Calculated properties

When a sheet of WS2 is calculated with DFT (PBE), the ionization energy is 5.69 eV.

We ran HSE06@PBE on a sheet of MoO2 and found that its ionization energy is 6.99 eV.

When a 2D form of tin diiodide (SnI2) is calculated with PBE+D3, the ionization energy is 5.91 eV.

We ran DFT (PBE) on a 2D form of molybdic oxide (MoO3) and found that its ionization energy is 8.49 eV.

When a sheet of WMoSeS2Te (+1.6% uniaxial strain along a shortest lattice vector) is calculated with HSE06@PBE (remark: doubtful), the ionization energy is 6.11 eV.

We ran DFT-LDA on a sheet of GeSSe (on the lattice of SnSSe) and found that its ionization energy is 6.46 eV.

When a 2D form of chromium(III) iodide (CrI3) (under an in-plane biaxial strain of +1.5%) is calculated with DFT (PBEsol), the ionization energy is 5.72 eV.

When a sheet of InSe (+0.5% biaxial strain in its plane) is calculated with AM05, the ionization energy is 5.84 eV.

When a 2D form of chromium trichloride (CrCl3) is calculated with rSCAN, the ionization energy is 7.49 eV.

When a sheet of Sb2SSeI2 is calculated with HSE06@PBE, the ionization energy is 6.46 eV.

When a 2D form of ZrSnS4 is calculated with DFT (PBEsol), the ionization energy is 6.50 eV.

We ran DFT (PBE) on a 2D form of Sn2ZrSe6 and found that its ionization energy is 5.85 eV.

When a 2D form of hafnium(IV) selenide (HfSe2) is calculated with WC, the ionization energy is 5.69 eV.

When a 2D form of diindium tritelluride (In2Te3) (at the lattice parameters of Sb2Te3) is calculated with DFT (PBE), the ionization energy is 4.71 eV.

When a 2D form of WMoSe3S is calculated with DFT (PBEsol) (remark: doubtful), the ionization energy is 5.52 eV.

When a 2D form of ordered WS1.5Se0.5 (uniaxial strain εxx = +1.5%, x ∥ shortest lattice vector) is calculated with r2SCAN meta-GGA (remark: doubtful), the ionization energy is 5.52 eV.